Calculations on the hydrolytic breaking of the Si-Si bond by aqueous acid (H3O⁺) in silicon modeled as the cluster SiH2(OH)-SiH3 (3 more waters included explicitly, 1 mol dm⁻³ etchant, proceeds directly with no adduct) with ωB97M-V/SMD//B3LYP-D4 (remark: this method missed its lab check; probably too high, as the hydronium must stay beside the bond) yield a ΔG‡ at 25 °C (maximum rise in G from the reactants or any prior minimum) of 151.2 kJ mol⁻¹, a log10 of the reaction rate per bond in 1/s from the Eyring equation at 25 °C with 1 M etchant of -13.7 and a log10 of the dilute-limit bimolecular TST rate constant per bond in M⁻¹ s⁻¹ at 25 °C of -13.7.
Calculations on the reaction In(tfac)2* + F* → In vacancy + InF(tfac)2(g) (tfac = trifluoroacetylacetonate) at a top In atom (originally bonded to 6 F) on InF3(01-12) (1.17 nm² cell) with rev-vdW-DF2//r2SCAN+rVV10 (remark: not checked against measurements; a state may be metastable) yield an energy cost of releasing the etch product from the surface into the gas phase of 3.33 eV.
Calculations on SiHI2* on TiSi2(131) (C54 phase, Si/Ti termination, cell with a < b < c) with rev-vdW-DF2 (remark: some starts fell apart, so it may be short-lived) yield a total net Bader charge summed over the adsorbate atoms of -0.73 e, a work-function difference between the surface with and without the adsorbate, one adsorbate per 1.11 nm² of 0.24 eV and an upper end of the adsorbate's harmonic vibrational spectrum of 2067 1/cm.
Calculations on the band of the N-H stretch of weakly hydrogen-bonded NH bonded to Hf and Si (one mode per cell) at the reacting site after the step N-Hf(NH2)(NEtMe)2* + NH3 → N-Hf(NH2)2(NEtMe)* + HNEtMe (earlier: Hf(NEtMe)4 binds at N-H and loses NEtMe as HNEtMe, then NH3 replaces the grafted group's NEtMe with NH2, releasing HNEtMe) on (0001)-oriented β-Si3N4 with 6.0 NH2 and 6.0 NH surface species per nm² (in-plane cell area of 1.5 nm²) with rev-vdW-DF2 (remark: such values missed their lab check in r2SCAN+rVV10; the product may have lower forms) yield a harmonic frequency of 3413 1/cm.
With HISS, we obtain for germanium substituting for cadmium in sphalerite-type CdTe (overall spin moment 0 μB when the defect charge is +2, 1 μB when it is +1) a ΔQ (+2/+1) of 4.17 amu^½ Å and a maximum ionic displacement between the +2 and +1 charge states of 0.15 angstrom.
With ωB97M-V/SMD//B3LYP-D4, we obtain for the second transition state in the aqueous cleavage of the Si-N bond of SiF3-NHSiH3 (a cluster model of silicon nitride) by HF (2 further explicit waters, etchant at 1 mol/L, associative path; at this point: H transfer) a Si-N Wiberg bond order (bond to the leaving group) of 0.64, an intrinsic atomic orbital (IAO) charge on the Si center of 2.03 e and an intrinsic atomic orbital (IAO) charge of the departing nitrogen of -1.10 e.
Calculations on yttrium substituting for lanthanum neighboring hafnium substituting for lanthanum in A-La2O3 (charge 0, spin 1/2, about C1 symmetry, nucleus: La with 7 O at 2.37 to 3.14 Å, with the most spin) with DD-PBE0 on HSE06 geometries (remark: the isotropic part lacks core polarization) yield an isotropic part of the ¹³⁹La hyperfine tensor of 55.3 MHz and an axial component T of the ¹³⁹La A-tensor (A∥ = a_iso + 2T) of 8.04 MHz.
With GGA-PBEsol, we obtain for the band of the antisymmetric N-H stretch of weakly hydrogen-bonded NH2 bonded to Hf (one mode per cell) at the reacting site before the step N-H* + N-Hf(NH2)3* → (N)2Hf(NH2)2* + NH3 (earlier: HfCl4 binds at N-H and loses Cl as HCl, then NH3 replaces the grafted group's Cl with NH2, releasing HCl (three times)) on (NH2 + H)/AlN(10-10) at full coverage (one NH2 atop each surface Al, one H atop each surface N) (in-plane cell area of 0.9 nm²) (remark: not checked against measurements; another conformer than in r2SCAN+rVV10; rough, from few k-points) an in-plane IR intensity per cell (x + y) of 39 km/mol.
Calculations on the short-circuited TiN(111)/Pca2_1-ZrO2(001)/TiN(111) heterostructure with each electrode terminated by its Ti plane (thickness: 8 cation planes, electrodes: TiN (B1) strained to the film, model: abrupt single-domain, P reference: cubic fluorite) with LDA on r2SCAN+rVV10 geometries (remark: not checked against measurements; a band edge is near the Fermi level in r2SCAN+rVV10, so carriers may spill into the film) yield an out-of-plane E-field in the film (negative if depolarizing) of -2.4 MV/cm.
With GGA-PBEsol, we obtain for the band of the symmetric C-H stretch of CH3 bonded to C (one mode per cell) at the reacting site after the step O-H* + AlEt3 → O-AlEt2* + C2H6 on hydroxylated m-HfO2(-111) (2.3 terminal OH and 2.3 μ-OH per nm²) (in-plane cell area of 1.3 nm²) (remark: the product may have lower forms) an average length of the bonds undergoing the stretching vibration of 1.107 angstrom.
With transition-state theory on HSE06-D3(BJ)//r2SCAN+rVV10, we obtain for the reaction O-Ni(C5H5)* + H2O + H2O → O-Ni(OH)* + CpH + H2O (co-reactant's ligand exchange; following O-H* + NiCp2 → O-Ni(C5H5)* + CpH; the grafted Ni is bonded to one O of the surface) on OH-terminated α-cristobalite SiO2(101), 4.9 single SiOH/nm² (A = 1.63 nm² per surface cell) (remark: r2SCAN+rVV10 missed its lab check on barriers; a higher saddle may lie on the way; a spin crossing wasn't calculated; the path was followed in a higher electronic state; the products lie above the transition state) a common logarithm of the rate constant in s⁻¹ for the adsorbed reactant to cross the barrier at 100 °C of -17.1, a common logarithm of the rate constant in s⁻¹ for the adsorbed reactant to cross the barrier at 200 °C of -11.0, a common logarithm of the rate constant in s⁻¹ for the adsorbed reactant to cross the barrier at 300 °C of -7.1 and a common logarithm of the rate constant in s⁻¹ for the adsorbed reactant to cross the barrier at 400 °C of -4.3.
Calculations on nickel substituting for yttrium in cubic Y2O3 (6-fold O-coordinated Y site, mean distance 2.28 Å, total magnetic moment 1 μB for q = 0 and 2 μB for q = -1) with DD-r2SCAN (remark: such values missed their lab check) yield an E(q = 0, Req of q = -1) − E(q = 0, Req of q = 0) of 1.02 eV, a S (q = 0, from the q = -1 geometry) of 25, an effective phonon frequency ħΩ for charge state 0 in the 0/-1 configuration coordinate diagram of 35 meV, an E(q = -1, Req of q = 0) − E(q = -1, Req of q = -1) of 1.38 eV, a S (q = -1, from the q = 0 geometry) of 36 and an effective phonon frequency ħΩ for charge state -1 in the 0/-1 configuration coordinate diagram of 34 meV.